Computed values

Task: estimate the ωB97X-D3(BJ) result for gaseous SiCl3(hmds)⁻ (doublet, anion of: (bis(trimethylsilyl)amino)trichlorosilane).
Answer: largest Cl-Si-N angle (at the central atom) 109 degrees